Calculated properties

| formula | space group | functional | result |
|---|---|---|---|
| triclinic GaAl7Ca2O14 | P1 | SevenNet-0 (machine-learned potential) | bulk modulus 109 GPa |
| monoclinic La3Rb3S3Te2Se | Cm | HSE06 | volume 34.6 Å³ per atom |